Calculated properties

r2SCAN gives monoclinic BaFeTeO$_6$ in C2 a magnetization M of 0.00 μB/atom. r2SCAN+rVV10 gives rhombohedral Ti$_2$Te$_3$ in R$\bar{3}$ a magnetization M of 0.17 μB/atom. r2SCAN predicts that CCTO (CCTO) has a magnetization M of 0.00 μB/atom. r2SCAN+U gives monoclinic CaLaBiFeO$_6$ in Pc a magnetization M of 0.41 μB/atom. r2SCAN+rVV10 predicts that Sr2Cu in C2/m has a magnetization M of 0.05 μB/atom. r2SCAN+U predicts that Ni3Sn(PO4)4 in Pm has a magnetization M of 0.17 μB/atom. r2SCAN gives triclinic Ba$_7$Fe(BO$_3$)$_6$ in P$\bar{1}$ a magnetization M of 0.12 μB/atom. r2SCAN+U+rVV10 predicts that monoclinic Ag$_3$NiBr$_8$ in C2/m has a magnetization M of 0.00 μB/atom.